Calculated properties

| compound | functional | transition-state Ta–N bond length for the bond being broken [Å] | magnitude of the imaginary vibrational wavenumber at the saddle point, slab kept rigid [cm^-1] | q_Bader(ads) at the TS [e] | E_ZPE(TS) − E_ZPE(IS) [eV] |
|---|---|---|---|---|---|
| Ta(N(CH3)2)4(NH2)(ads) → Ta(N(CH3)2)3(NH2)(ads) + N(CH3)2(ads) on the N-terminated ε-TaN(10-11) surface | rev-vdW-DF2 | 2.81 | 46 | -0.24 | 0.02 |